Compound & System & Theory & Remark & Result \\
\hline
a-Al$_{2}$O$_{3}$ with a surface OH coverage of 7.2 per nm² & reaction O-[C4H12NSi]* + MoOCl4 → O-MoCl4(O[C4H12NSi])* at a full inhibitor layer of bis(dimethylamino)dimethylsilane (bound by SiMe2(NMe2)2 + H* → SiC4H12N* + C2H7N; 1.8 per nm²), 1.11 nm² surface unit cell & r2SCAN+rVV10 & not checked against measurements; one patch of a glass that a learned potential made; the slab has a lower form & reaction energy from the separated reactants to the adsorbed products -0.81 eV \\
hydrogenated amorphous silicon-carbon alloy (a-SiC:H) with 42 at.% H (model composition Si$_{40}$C$_{44}$H$_{60}$) & reaction Si-CH3 + NH3 → Si-NH2 + CH4 of one molecule with one Si-CH3 bond, attack at Si in 4-fold C coordination, breaking a typical 1.88 Å bond to C, which has 3 H and 1 Si nearest neighbors and bond angles of 106°, 108° and 120° with that bond & rev-vdW-DF2 on r2SCAN+rVV10 geometries & the same calculation in r2SCAN+rVV10 missed its lab check on reaction energies; the glass is a bond-switching model & reaction energy ΔE (from the isolated molecule and bare glass, byproduct released as gas, negative if favorable) -0.69 eV \\
bare Ru(0001) & reaction Ru(tmm)(CO)3 → C7H5O3Ru* + H* (by C-H scission; Ru(tmm)(CO)3 = tricarbonyl(trimethylenemethane)ruthenium) at a full inhibitor layer of 1,2,4-triazole (bound by triazole → C2H3N3*; 3.8 per nm²), less one molecule per cell,, 1.57 nm² cell & optB88-vdW//r2SCAN+rVV10 & not checked against measurements; the inhibitors move aside, over an unknown barrier & reaction energy from the separated reactants to the adsorbed products -1.39 eV \\
elementary step CCCHCHCHO* + O* → CCCHCCHO* + OH* on Cu(111) & - & RPBE//rev-vdW-DF2 & not checked against measurements & reaction energy at infinite separation of the adsorbed species 0.12 eV \\
elementary step CH$_{3}$CH* + O* → CH$_{3}$C* + OH* on W(110) & - & r2SCAN+rVV10//rev-vdW-DF2 & not checked against measurements & reaction energy at infinite separation of the adsorbed species 0.34 eV \\
the reaction Co(Me-amd)* → Co(CH3NC(CH3)NCH2)* + H* on Co/Si-terminated CoSi2(110) & Me-amd: N,N'-dimethylacetamidinate & optB88-vdW//rev-vdW-DF2 & this method puts whole depositions too far uphill & reaction energy at infinite separation of the adsorbed species 0.08 eV \\
the reaction HfNBr2* → HfBr2* + N* on Hf/N-terminated HfN(100) & - & rev-vdW-DF2 & this method puts whole depositions too far uphill; the program warned about an electronic state & reaction energy at infinite separation of the adsorbed species 2.45 eV \\
reaction Al(CH3)3Cl* + TiCpCl2* → Ti(CH3)CpCl2* + Al(CH3)2Cl* on Al-terminated γ-TiAl(110) & - & rev-vdW-DF2 & this method puts whole depositions too far uphill & reaction energy at infinite separation of the adsorbed species 0.07 eV \\
reaction Rh(Me-amd)* + H* → Rh* + HMe-amd* on Rh(111) & HMe-amd: N,N'-dimethylacetamidine, Me-amd: N,N'-dimethylacetamidinate & optB88-vdW//rev-vdW-DF2 & this method puts whole depositions too far uphill & reaction energy at infinite separation of the adsorbed species 0.10 eV \\
the reaction NbCp2* → Nb(cyclo[CCHCHCHCH])(Cp)* + H* on Si-terminated NbSi2(10-12) & - & RPBE//rev-vdW-DF2 & this method puts whole depositions too far uphill & reaction energy at infinite separation of the adsorbed species -0.87 eV \\
loss of one H atom from adsorbed CH$_{2}$CH to the Ni(111) surface, leaving C$_{2}$H$_{2}$* and H* & - & rev-vdW-DF2 & not checked against measurements & reaction energy at infinite separation of the adsorbed species -0.68 eV \\
loss of one H atom from adsorbed CH$_{3}$CH$_{2}$CH$_{2}$CH to the Ir(211) surface, leaving CH$_{3}$CH$_{2}$CH$_{2}$C* and H* & - & r2SCAN+rVV10//rev-vdW-DF2 & not checked against measurements & reaction energy at infinite separation of the adsorbed species -0.71 eV \\